Formula, Space group, Case, Method, Remark, Result
CuPd8La3, Cm, "neutral Pd vacancy (site 1 of 4), 36-site supercell", DFT-r2SCAN, -, average DOS within approximately ±0.4 eV of the Fermi level 0.406 states/eV per atom
In2Cu2BiSb, P-4m2, -, DFT-r2SCAN, doubtful, average DOS within approximately ±0.4 eV of the Fermi level 0.465 states/eV per atom
VCo3, Pm-3m, -, r2SCAN+SOC, -, average DOS within approximately ±0.4 eV of the Fermi level 0.791 states/eV per atom
ZrHfCS, P63mc, -, DFT-HSE06, -, average DOS within approximately ±0.4 eV of the Fermi level 0.175 states/eV per atom
Sc2Ta3C4, C2/m, -, mBEEF, -, average DOS within approximately ±0.4 eV of the Fermi level 0.292 states/eV per atom
IrRuY4, C2/c, "Y-site Ta (12-fold site), site fraction 1/16", DFT-HSE06, -, average DOS within approximately ±0.4 eV of the Fermi level 0.644 states/eV per atom
Sn3Te, P4/mmm, "Te-site I, site fraction 1/8", DFT-r2SCAN, -, average DOS within approximately ±0.4 eV of the Fermi level 0.437 states/eV per atom
TiMo3S6Te2, P1, -, MS1, -, average DOS within approximately ±0.4 eV of the Fermi level 0.353 states/eV per atom
Zr2Si2TeSe, P4mm, "In substituting for Si, 1 in 8", DFT-r2SCAN, -, average DOS within approximately ±0.4 eV of the Fermi level 0.225 states/eV per atom
CoSi, R-3m, -, HSE12, -, average DOS within approximately ±0.4 eV of the Fermi level 0.092 states/eV per atom; spin polarization near E_F 44.30 %; maximum local spin moment 1.069 μB
monoclinic Pt3Si, -, -, DFT-r2SCAN, -, average DOS within approximately ±0.4 eV of the Fermi level 0.300 states/eV per atom
CaLa3Te4, Cmmm, "neutral Te vacancy (next to 2 Ca and 4 La), 32-atom cell", DFT-PBEsol, -, average DOS within approximately ±0.4 eV of the Fermi level 0.651 states/eV per atom